r²SCAN+SOC run on Pt₂GeSi (Pmc2₁) finished: density of states within about 0.2 eV of the Fermi level = 0.240 states/eV per atom
DFT-PBE run on Mo₃NbTa(112̄0) (R3m), film thickness 9.1 Å finished: density of states within about 0.2 eV of the Fermi level = 0.772 states/eV per atom
DFT-r2SCAN run on In₂PAs(112̄0) (R3̄m), film thickness 5.9 Å finished: density of states within about 0.2 eV of the Fermi level = 0.700 states/eV per atom
DFT-PBEsol run on NiPd(112̄0) (R3̄m), film thickness 6.7 Å finished: density of states within about 0.2 eV of the Fermi level = 1.712 states/eV per atom, spin polarisation near the Fermi level = -79.43 %, largest spin moment on one atom = 0.916 μB
DFT-PBEsol run on TaTiGe₂Si₂(100) (C2), film thickness 6.4 Å finished: density of states within about 0.2 eV of the Fermi level = 0.552 states/eV per atom
DFT (LDA) run on CV2 (P-3m1), (11-20) surface, 7.2 Å film finished: density of states within about 0.2 eV of the Fermi level = 0.766 states/eV per atom, spin polarisation near the Fermi level = 17.95 %, largest spin moment on one atom = 0.436 μB
DFT-PBE run on L12 PtFe₃(111) (Pm3̄m), film thickness 8.6 Å finished: density of states within about 0.2 eV of the Fermi level = 1.255 states/eV per atom, spin polarisation near the Fermi level = -71.50 %, largest spin moment on one atom = 2.856 μB
RPBE run on CoB, (010) slab, with a thickness of about 11 Å finished: density of states within about 0.2 eV of the Fermi level = 0.529 states/eV per atom